DFT results

An O atom (neighbours Zn at 1.93 Å (which has 3 O), In at 2.04 Å (5 O), In at 2.09 Å (5 O); 3.02 Å from the defect) at an O vacancy (charge +1; the missing O was bonded to 1 In and 3 Zn; nearest metals Zn at 1.5 Å, Zn at 2.1 Å, In at 2.5 Å, Zn at 3.5 Å and Ga at 3.6 Å) in amorphous In-Ga-Zn oxide (In:Ga:Zn = 2:1:2) was studied in r2SCAN (remark: a learned potential made the glass; it may ionize in a larger cell; this form is never the stable one in HSE06), where its l = 0 component of the spin population in the atom's PAW augmentation sphere equals 0.003 electrons and its l = 1 projected spin population in the atom's PAW augmentation sphere equals 0.035 electrons.
WOI3* → WOI2* + I* on the Si-terminated tetragonal WSi2(112) surface was studied in rev-vdW-DF2 (remark: this method missed its lab check; the surface itself rearranges), where its activation energy from the adsorbed reactant equals 0.00 eV.
Within r2SCAN, an In atom (neighbours O at 2.08, 2.12, 2.14, 2.20, 2.30 and 2.35 Å; nearest metal In at 3.04 Å; 4.64 Å from the defect) at an O vacancy (charge +1; the missing O was bonded to 3 In; nearest metals In at 2.0 Å, In at 2.1 Å, In at 2.5 Å, In at 3.4 Å and In at 3.7 Å) in glassy In2O3 (remark: a learned potential made the glass; this form is never the stable one in HSE06) is found to have a l = 0 component of the spin population in the atom's PAW augmentation sphere of 0.001 electrons, a l = 1 projected spin population in the atom's PAW augmentation sphere of 0.000 electrons and a d-projected spin population within the atomic PAW sphere of 0.000 electrons.
The model's 26 Al atoms bonded to four O in the amorphous Al2O3 in a stack of ZnO(11-20) with an amorphous Al2O3 overlayer was studied in PBEsol on HSE06 geometries (remark: atoms' shifts narrowly missed their lab check; one small model of the interface; the frozen core made Al's shifts 12% off in test molecules), where its mean initial-state Al 2p BE shift vs. the mean line inside the a-Al2O3 equals -0.02 eV, its lowest initial-state shift ΔE_B of the Al 2p level relative to its mean in the interior of the amorphous Al2O3 equals -0.85 eV and its maximum Al 2p binding-energy shift in the initial-state approximation, referenced to the mean in the amorphous Al2O3 interior equals 0.60 eV.
H_i in a-In-Zn-O (In:Zn = 1:3) (E_F − E_CBM = 0, Δμ = 0 with respect to ½H2) was studied in r2SCAN (remark: a learned potential made the glass; not checked against measurements; some of its traps are shallow in r2SCAN, and may ionise in a larger cell), where its std. dev. of formation energy over sites, q = -1 equals 0.35 eV and its standard deviation σ of the site-resolved formation energies at charge -1 (hydridic H only at charge -1) equals 0.22 eV.
Antisite Zn on the Ga sublattice in IGZO (P2/m) (ordered cations, spin moment of 2 μB in the +1 charge state and 1 μB in the 0 charge state, with the +1 state in a metastable geometry) was studied in HISS (remark: from an extrapolated curve; such barriers missed their lab check, and real ones can be far lower), where its classical barrier for electron capture at charge state +1 (configuration-coordinate diagram) equals 0.90 eV, its Marcus barrier for conduction-band electron capture by the +1 charge state equals 1.18 eV, its classical h⁺ capture barrier (CCD curve crossing, q_initial = 0) equals 0.09 eV and its Marcus activation energy for hole capture by the defect in charge state 0 equals 0.10 eV.
The H interstitial in platinum dialuminide (Fm-3m) (ground-state configuration, H adjacent to 1 Pt, H2 gas as the H reservoir) was studied in r2SCAN (remark: not checked against measurements), where its energy of solution ΔE_sol (ZPE not included) equals 0.68 eV and its ZPE-corrected solution energy equals 0.70 eV.
The reaction SiHCl3 → SiHCl2* + Cl* (opening one of the surface's Si-Si bonds) on H-capped silicon (100)-(2×1) surface, one H on each atom of the dimers (cell footprint 1.18 nm²) was studied in optB88-vdW//r²SCAN+rVV10 (remark: not checked against measurements), where its final-state energy with products adsorbed, relative to reactants at infinite separation equals -0.21 eV.
Within G0W0@r²SCAN + r²SCAN relaxation energies, Ir on Ti's site in anatase TiO2 (I41/amd) (remark: spin-orbit coupling matters here, and is left out; less sure for a partly filled d or f shell; the host's gap is unsure; a doubtful quasiparticle; not converged with the cell's size; not checked against measurements) is found to have a (0/1−) CTL above the VBM of 2.58 eV.
Within PBE0-D3(BJ) on r²SCAN+rVV10 geometries, the reaction Si-F + HF → Si-F + HF of one molecule with one Si-F bond in fluorine-doped silicate glass (SiOF) with 7 at% F (Si36F8O68 supercell) (single 1.58 Å bond chosen as typical, d(Si–F) = 1.58 Å and d(Si–O) = 1.60, 1.61, 1.61 Å at the attacked Si, leaving F coordinated to 1 Si) (remark: the glass is a bond-switching model) is found to have a calculated band gap at Γ of the host cell before the molecule is added of 8.46 eV, a calculated reactant-state energy gap of the cell at the Gamma point (molecule alongside) of 8.47 eV, a calculated zone-centre energy gap of the cell at the reaction's saddle point of 8.33 eV and a calculated Γ-point band gap of the product supercell of 8.46 eV.
Mo(OH)* → Mo* + OH* on the Si-terminated (110) surface of Mo3Si was studied in harmonic transition-state theory on r²SCAN+rVV10//rev-vdW-DF2 (remark: the same calculation in rev-vdW-DF2 missed its lab check on barriers), where its log10 k_fwd (s⁻¹) at 200 °C equals 4.3, its log10 k_fwd (s⁻¹) at 300 °C equals 5.6, its log10 k_fwd (s⁻¹) at 400 °C equals 6.5 and its 300 °C reverse rate constant per site at unit coverages, log10(k/s⁻¹) equals 11.0.
rock salt-type Ga0.75Sc0.25N:Y (12.5% of cations) (fully relaxed Ga30Sc12Y6N48 supercell, one special quasi-random structure) was studied in r²SCAN+rVV10, where its ECN(Ga) equals 5.2, its mean bond length at Ga sites equals 2.110 Å, its ECN(Sc) equals 5.8, its mean bond length at Sc sites equals 2.213 Å, its ECN(Y) equals 5.8 and its mean bond length at Y sites equals 2.317 Å.